{"formula": "β-Si3N4(10-10) with 4.5 NH2 and 4.5 NH per nm²", "case": "band of the antisymmetric N-H stretch of hydrogen-bonded NH2 bonded to Si (4 modes per cell) at the reacting site before the step N-H* + Hf(NMe2)4 → N-Hf(NMe2)3* + HNMe2, 1.3 nm² cell", "xc": "DFT-PBEsol", "remark": "not checked against measurements", "infrared intensity (per cell, field normal to the surface) [km/mol]": 2.1}